Simulation summary

V_O defect in the interface region of a-SiO₂ on a-InGaZnO₄, 2.2 Å into the a-InGaZnO₄ from interface 2 | r²SCAN (remark: one site in one model; one charge is only metastable; includes a wider rearrangement of the stack; an unsure charge correction; a lower structure may be missing; the same calculation in HSE06 missed its lab check) | transition level above valence band of amorphous InGaZnO4 (+2/+1) 2.55 eV
near-interface Mg_Ga in an a-Al₂O₃/a-InGaZnO₄ stack, a-InGaZnO₄ side, 0.2 Å from interface 2, site with 5 O nearest neighbors | HSE (remark: one site in one model; the glass itself may hold the carrier; involves a charge at which the stack's own anions bond to each other; this method missed its lab check) | transition level above valence band of amorphous InGaZnO4 (+1/-1) 1.74 eV | transition level below conduction band of amorphous InGaZnO4 (+1/-1) 0.88 eV | transition level above valence band of amorphous Al2O3 (+1/-1) 1.61 eV | transition level below conduction band of amorphous Al2O3 (+1/-1) 3.82 eV
O_i point defect near the interface of a-HfO₂ on a-InGaZnO₄, 1.1 Å into the amorphous HfO2 from interface 2, bonded to 1 Hf + 1 O + 1 Zn at charge +2, bonded to 3 Hf at charge -2 | HSE (remark: one site in one model; this method missed its lab check) | transition level above valence band of amorphous InGaZnO4 (0/-2) 2.39 eV | transition level below conduction band of amorphous InGaZnO4 (0/-2) 0.23 eV | transition level above valence band of amorphous HfO2 (0/-2) 1.89 eV | transition level below conduction band of amorphous HfO2 (0/-2) 3.66 eV